DFT results

We ran rev-vdW-DF2//r2SCAN+rVV10 on the reaction O-H* + SiMe3(NHSiMe3) → O-SiMe3* + SiMe3(NH2) (SiMe3(NHSiMe3) = hexamethyldisilazane) on amorphous HfO2 with 6.7 OH per nm² (1.19 nm² cell) (remark: r2SCAN+rVV10 missed its lab check on barriers; a lower path may exist; one patch of a glass that a learned potential made) and found that its activation energy from the adsorbed state is 0.93 eV and its E<sub>TS</sub> relative to the separated reactants is 0.00 eV.